Calculated properties

According to r2SCAN+rVV10, the reaction B-N + CH3OH → B-OCH3 + H-N of one molecule with one B-N bond in a-SiBCN containing 8 at.% H (Si28B24N54C8H10 cell) (at one 1.46 Å bond picked for a low transition state, with the attacked B bonded to 2 N and 1 C, and the leaving N to 1 B and 2 Si at angles of 109° and 114° to the bond, before the molecule comes) (remark: the glass is a bond-switching model) has a Bader charge of the attacked B of 2.12 e and a Bader charge of the leaving N of -2.32 e.